According to PET-OMAD-S (machine-learned potential), AgBiMg [F-43m] (at 3 GPa) has a frequency of the lowest Γ-point optical mode (negative values denote imaginary frequencies) of 129.0 1/cm.